Task: estimate the PBE0-D3(BJ)/SMD//B3LYP-D4 with no outer waters result for the aqueous conversion of [In(C2H7NO)2(H2O)2]³⁺ (distorted octahedral, singlet, ligand bound by 2 alcohol OH and 2 amine N, protonated at coordinated alcohol O ×2) to [In(C2H7NO)2(H2O)3]³⁺ (octahedral, singlet, ligand bound by 1 alcohol OH and 2 amine N, protonated at alcohol O and coordinated alcohol O) (balanced by liquid water; ligand, in any protonation state: ethanolamine) (remark: not checked against measurements).
Answer: Gibbs energy change under standard-state conditions at 25 °C 8.2 kJ mol⁻¹

Task: estimate the optB88-vdW//r2SCAN+rVV10 result for the reaction Ta(NMe2)5 → Ta(NMe2)4* + NMe2* (with one of the surface's OH pulled off it and onto the Ta, so that the unit has no bond to the surface; Ta(NMe2)5 = pentakis(dimethylamido)tantalum) on non-crystalline HfO₂ with 6.7 surface OH groups per square nanometer (in-plane cell area 1.19 nm²) (remark: not checked against measurements; a product has no bond to the surface, and might desorb; one patch of a glass that a learned potential made).
Answer: energy change of reaction from isolated reactants to adsorbed products -1.11 eV

Q: What does TASK on r2SCAN geometries give for GaN:Se (P6_3mc, N_Se = 9.2×10²⁰ cm⁻³, substitutional on 2.08% of the N sublattice) (periodically repeated neutral dopants, lattice constants fixed at the undoped r2SCAN values, no SOC) (remark: the same calculation in HSE06 missed its lab check)?
A: The Fermi level position above the VBM is 4.095 eV, the absorption-edge blueshift is 1.274 eV, the m*_opt (electrons) is 0.411 m0 and the unscreened plasma frequency is 1.75 eV.

Task: estimate the PBE0-D3(BJ)//ωB97X-D3(BJ) result for the gas-phase DEA pathway of SbH₂(NCO) with SbH₂⁻ as the ionic fragment and NCO as the neutral fragment (remark: not checked against measurements).
Answer: thermochemical reaction threshold ΔE(0 K) 1.85 eV

Q: What does r2SCAN+rVV10 give for tetragonal (P42/nmc) HfO2 with Al on 6.25% of the cation sites and F on 3.12% of the anion sites (stress-free, one quasi-random Hf30Al2O62F2 cell) (remark: the cell is held, and may deform if free)?
A: The average Z*_Born(Al) is 3.23 e, the average Z*_Born(Hf) is 5.19 e, the average Z*_Born(O) is -2.57 e and the average Z*_Born(F) is -1.51 e.

Q: What does CCSD(T)//ωB97X-D3(BJ) give for the gas-phase dissociative ionization e⁻ + GaMe2(NH3) → GaMe2 + NH3⁺ + 2 e⁻ (remark: not checked against measurements)?
A: The thermochemical reaction threshold ΔE(0 K) is 10.72 eV.

Task: estimate the ωB97M-V/SMD//B3LYP-D4 with no outer waters and a literature proton hydration energy result for the aqueous half-reaction [Co(C2H7NO)(H2O)4]³⁺ + e⁻ ⇌ [Co(C2H7NO)(H2O)4]²⁺ (ligand, in any protonation state: ethanolamine) (remark: this method missed its lab check; the method's mean absolute error on like measurements is 0.49 V).
Answer: E°_red (vs. SHE) 2.35 V

Task: estimate the CCSD(T)//ωB97X-D3(BJ) result for the gas-phase dissociative electron attachment e⁻ + Mo(O)Me → MoO + CH3⁻ (remark: not checked against measurements; some of this molecule's thresholds have a large triples correction).
Answer: thermochemical reaction threshold ΔE(0 K) 2.81 eV

Task: estimate the harmonic transition-state theory on r2SCAN+rVV10//rev-vdW-DF2 result for the elementary step CH₂CHCH* + * → CH₂CHC* + H* on Ir(211) (remark: the same calculation in rev-vdW-DF2 missed its lab check on barriers).
Answer: log10(k1/s⁻¹), forward step, T = 200 °C 5.5, log10(k1/s⁻¹), forward step, T = 300 °C 6.8, log10(k1/s⁻¹), forward step, T = 400 °C 7.8 and log10 of the reverse rate constant in s⁻¹ at 300 °C, per site at unit coverages 2.0

Q: What does transition-state theory with Eckart tunneling on PBE0-D3(BJ)//ωB97X-D3(BJ) give for the gas-phase protolysis TiBr4 + (CH3)2NNH2 → Ti(CH3N(CH3)NH)Br3 + HBr (remark: the same calculation in ωB97M-V missed its lab check on rates)?
A: The log10 rate constant (cm3 molecule-1 s-1, 100 °C, high-P limit) is -15.0, the log10 rate constant (cm3 molecule-1 s-1, 200 °C, high-P limit) is -15.1, the log10 rate constant (cm3 molecule-1 s-1, 300 °C, high-P limit) is -15.1 and the log10 rate constant (cm3 molecule-1 s-1, 400 °C, high-P limit) is -15.0.

Q: What does scalar-relativistic r2SCAN give for an isolated pair of neutral Sc and Cu atoms (lowest electronic state found, classical scattering by the repulsive part of the potential, Cu striking Sc at rest, by laboratory energy) (remark: not checked against measurements)?
A: The nuclear stopping cross section at 241 eV is 372 eV Å², the nuclear stopping cross section at 724 eV is 671 eV Å², the nuclear stopping cross section at 2414 eV is 1190 eV Å² and the nuclear stopping cross section at 7241 eV is 1820 eV Å².

Q: What does r2SCAN+rVV10 give for perovskite SrTiO3 with 1 Ga for Ti and 1 Nb for Ti in 8 formula units (lowest arrangement found, stress-free, space group P1) (remark: not checked against measurements)?
A: The avg. bond distance for Ga is 1.977 Å, the minimum bond length around Ga is 1.972 Å, the effective coordination number (ECN) of gallium is 6, the maximum Ga displacement from the ideal position is 0.02 Å and the maximum O displacement from the ideal position is 0.28 Å.

Q: What does r2SCAN-D4//ωB97X-D3(BJ) give for the gas-phase protolysis Pt(acac)2 + HI → Pt(acac)I + Hacac (Hacac: acetylacetone (enol), acac: acetylacetonate) (remark: the same calculation in ωB97M-V missed its lab check on activation energies; the saddle lies below the separated products)?
A: The activation enthalpy at 298 K relative to the separated reactants on the singlet surface is 92.5 kJ mol⁻¹.

Q: What does r2SCAN on HSE06 geometries give for Mn on the Ga site (MnGa) in GaN (charge +2, spin 1, about C3v symmetry, nucleus: Ga with 4 N at 1.94 to 1.97 Å, 6.08 Å from the atom with the most spin, mean of 6 alike) (remark: the isotropic part lacks core polarization; in a test radical the isotropic part was over 25% off the all-electron value)?
A: The ⁶⁹Ga isotropic hyperfine coupling is 1.41 MHz and the Ga-69 dipolar hyperfine constant A_dip (A∥ = A_iso + 2A_dip) is 0.08 MHz.

Q: What does HSE06 + Boltzmann transport with a constant mean free path give for Nb2CAs MAX phase in P63/mmc (r2SCAN structure) (remark: the same calculation in r2SCAN missed its lab check)?
A: The low-field ordinary Hall constant at 295 K for a field applied along the a direction (positive if hole-like) is -0.214 ×10⁻¹⁰ m³/C, the ordinary Hall coefficient R0 in the low-field limit (T = 295 K, H ∥ c, negative for electrons) is -1.89 ×10⁻¹⁰ m³/C and the direction-averaged ordinary low-field Hall coefficient RH at 295 K (negative for electrons) is -0.772 ×10⁻¹⁰ m³/C.

Q: What does PBEsol ΔSCF on r2SCAN+rVV10 geometries give for a C atom (bonded to 3 H and C; one of 2 alike) of intact adsorbed AlMe2(OiPr) on TMS-functionalized α-cristobalite SiO₂(101) with 2.4 O-TMS and 2.4 OH per nm² (adsorbate coverage of 0.61 per nm²) (remark: not checked against measurements; one of several forms of this termination)?
A: The C 1s binding energy shift relative to C bonded to 3 H and C in gas-phase AlMe2(OiPr) is -1.36 eV.